Computed values

Compound & Space group & Theory & Computed band gap [eV] \\
\hline
KNaWBr$_{6}$ & P$\bar{3}$1c, No. 163 & HSE06 & 1.12 \\